Calculated properties

We ran r2SCAN with semicore states on an O atom (bonded to 1 In and 2 Ga at 1.87 to 2.16 Å) in amorphous oxide of In and Ga in the atomic ratio 1:2 (defect-free, quenched sample 1) (remark: such values missed their lab check; a learned potential made the glass) and found that its electric quadrupole coupling constant C_Q of the O-17 nucleus is 2.90 MHz.
We ran r²SCAN on an O atom (bonded to 1 In and 2 Ga; 2.76 Å from the defect) at interstitial H (charge +1; as a hydroxyl; nearest metals Ga at 2.4 Å, Ga at 2.5 Å, In at 2.5 Å, In at 2.6 Å and Zn at 3.3 Å) in amorphous InGaZnO₄ (remark: such values missed their lab check; a learned potential made the glass) and found that its electric quadrupole coupling constant C_Q of the O-17 nucleus is 3.98 MHz and its η (EFG) is 0.26.
When an O atom (bonded to 3 In; to 4 In without the defect; 2.15 Å from the defect) at interstitial H (charge -1; as a hydroxyl; nearest metals Zn at 2.4 Å, In at 2.6 Å, In at 2.6 Å, In at 3.0 Å and In at 3.0 Å) in amorphous In-Ga-Zn oxide (In:Ga:Zn = 4:2:3) is calculated with HSE06 on r2SCAN geometries (remark: such values missed their lab check; a learned potential made the glass; it may ionize in a larger cell; metals trap two of the electrons, and in HSE06 such forms are almost never as stable as charge +1; includes a lasting rearrangement of the glass), the electric quadrupole coupling constant C_Q of the O-17 nucleus is 4.70 MHz.
We ran LAK on r2SCAN geometries on an O atom (bonded to 4 In; to 3 In and 1 Zn without the defect; 3.95 Å from the defect) at interstitial H (charge +1; as a hydroxyl; nearest metals Zn at 2.4 Å, In at 2.7 Å, In at 2.9 Å, In at 2.9 Å and In at 2.9 Å) in amorphous indium gallium zinc oxide with an atomic ratio of In:Ga:Zn = 5:1:3 (remark: such values missed their lab check; a learned potential made the glass; includes a lasting rearrangement of the glass) and found that its electric quadrupole coupling constant C_Q of the O-17 nucleus is 2.20 MHz.
When an O atom (bonded to 2 In and 2 Zn; 3.37 Å from the defect) at interstitial H (charge -1; as a hydroxyl; nearest metals Zn at 2.3 Å, Zn at 2.4 Å, In at 2.7 Å, In at 2.7 Å and In at 3.1 Å) in amorphous indium gallium zinc oxide with an atomic ratio of In:Ga:Zn = 5:1:6 is calculated with HSE06 on r2SCAN geometries (remark: such values missed their lab check; a learned potential made the glass; metals trap two of the electrons, and in HSE06 such forms are almost never as stable as charge +1; includes a lasting rearrangement of the glass), the electric quadrupole coupling constant C_Q of the O-17 nucleus is -1.68 MHz.
When an O atom (bonded to 3 In and 1 Zn; 3.40 Å from the defect) at an O vacancy holding one H (charge -1; as H on metal; the missing O was bonded to 2 In and 1 Ga; nearest metals In at 1.7 Å, In at 1.8 Å, In at 2.1 Å, In at 3.0 Å and In at 3.6 Å) in amorphous indium gallium zinc oxide with an atomic ratio of In:Ga:Zn = 4:1:1 is calculated with LAK on r2SCAN geometries (remark: such values missed their lab check; a learned potential made the glass; it may ionize in a larger cell; metals trap two of the electrons, and in HSE06 such forms are almost never as stable as charge +1), the electric quadrupole coupling constant C_Q of the O-17 nucleus is 1.10 MHz.
We ran HSE06 on r2SCAN geometries on an O atom (bonded to 2 Ga and 1 Zn; 2.91 Å from the defect) at interstitial H (charge +1; as a hydroxyl; nearest metals Zn at 2.3 Å, Zn at 2.5 Å, In at 2.7 Å, Ga at 2.9 Å and Ga at 3.0 Å) in amorphous indium gallium zinc oxide with an atomic ratio of In:Ga:Zn = 2:2:1 (remark: such values missed their lab check; a learned potential made the glass; includes a lasting rearrangement of the glass) and found that its electric quadrupole coupling constant C_Q of the O-17 nucleus is 5.97 MHz.
We ran r²SCAN on an O atom (bonded to 4 In at 2.14 to 2.27 Å) in amorphous indium gallium zinc oxide with an atomic ratio of In:Ga:Zn = 3:1:1 (defect-free, quenched sample 2) (remark: such values missed their lab check; a learned potential made the glass) and found that its electric quadrupole coupling constant C_Q of the O-17 nucleus is 2.94 MHz and its η (EFG) is 0.40.
When an O atom (bonded to 3 In at 2.06 to 2.11 Å) (the lower in coupling of 2 such) in amorphous oxide of In and Ga in the atomic ratio 3:1 (defect-free, quenched sample 2) is calculated with r2SCAN with semicore states (remark: such values missed their lab check; a learned potential made the glass), the electric quadrupole coupling constant C_Q of the O-17 nucleus is 5.10 MHz.
We ran r2SCAN with semicore states on an O atom (bonded to 2 In, 1 Ga and 1 Zn at 1.91 to 2.16 Å) in amorphous indium gallium zinc oxide with an atomic ratio of In:Ga:Zn = 2:1:1 (defect-free, quenched sample 4) (remark: such values missed their lab check; a learned potential made the glass) and found that its electric quadrupole coupling constant C_Q of the O-17 nucleus is 0.42 MHz.
We ran LAK on r2SCAN geometries on an O atom (bonded to 2 In and 1 Zn at 1.97 to 2.21 Å) in amorphous oxide of In and Zn in the atomic ratio 2:1 (defect-free, quenched sample 1) (remark: such values missed their lab check; a learned potential made the glass) and found that its electric quadrupole coupling constant C_Q of the O-17 nucleus is -1.79 MHz.
We ran LAK on r2SCAN geometries on an O atom (bonded to 3 In and 1 Zn; 3.48 Å from the defect) at interstitial H (charge -1; as a hydroxyl; nearest metals Ga at 2.3 Å, In at 2.7 Å, In at 2.7 Å, Zn at 3.1 Å and In at 3.2 Å) in amorphous indium gallium zinc oxide with an atomic ratio of In:Ga:Zn = 3:1:2 (remark: such values missed their lab check; a learned potential made the glass; metals trap two of the electrons, and in HSE06 such forms are almost never as stable as charge +1; includes a lasting rearrangement of the glass; the sign means little, as η is near 1) and found that its electric quadrupole coupling constant C_Q of the O-17 nucleus is 2.07 MHz.